First-principles data

magnesium germanium nitride in I-42d, no. 122, free carriers (electrons)
functional: r2SCAN with spin–orbit coupling
maximum power factor divided by relaxation time at 300 K: 2.0 ×10¹⁰ W/(m K² s)
maximum power factor divided by relaxation time at 600 K: 5.6 ×10¹⁰ W/(m K² s)
maximum power factor divided by relaxation time at 900 K: 10 ×10¹⁰ W/(m K² s)

distrontium stannate in P42/ncm, no. 138
functional: r2SCAN
% change in a per 1% change in cell volume: 0.38
percent expansion of the c axis for 1% volume expansion: 0.24